amorphous InGaZnO4 of low density (5.53 g/cm³), In atom (with a share of the trapped electrons; neighbours O at 2.07, 2.21, 2.29 and 2.32 Å; nearest metal Zn at 2.80 Å; 1.55 Å from the defect) at an O vacancy (charge 0; the missing O was bonded to 2 In and 2 Zn; nearest metals In at 1.6 Å, In at 1.9 Å, Zn at 2.4 Å, Zn at 3.1 Å and Ga at 3.6 Å) / HSE06 ΔSCF on r2SCAN geometries (remark: not checked against measurements; a learned potential made the glass) / core-level In 3d binding-energy shift (relative to its element's mean in the defect-free film) -0.57 eV